First-principles data

(101) surface of α-cristobalite SiO2 with a single-silanol density of 4.9 nm⁻², C atom (in C6H20InN3; bonded to 3 H and N; 1.5 Å above the adsorbate-free surface's top heavy atom; one of 5 alike) of reacted In(NMe2)3 (turned into C6H20InN3 (with H2 from the slab, on O)), coverage 0.61 per nm² / r2SCAN+rVV10 (remark: other products may be lower) / r(C-H) 1.09 Å / r(C-N) 1.47 Å
hydroxyl-covered monoclinic HfO2(-111) with OH densities of 2.3 nm⁻² (terminal) and 2.3 nm⁻² (bridging), C atom (bonded to 3 H and C; one of 2 alike) of intact adsorbed iPrOH, coverage 0.76 per nm² / r2SCAN+rVV10 / r(C-H) 1.09 Å / bond distance R(C–C) 1.52 Å / height z (z = 0 at the top heavy atom of the adsorbate-free surface) 2.5 Å
bare Ru(0001), C atom (bonded to 2 H and 2 C; 3.4 Å above the adsorbate-free surface's top heavy atom) of intact adsorbed HexSH, coverage 0.99 per nm² / r2SCAN+rVV10 (remark: at best metastable, as a reacted form is lower) / r(C-H) 1.10 Å / bond distance R(C–C) 1.52 Å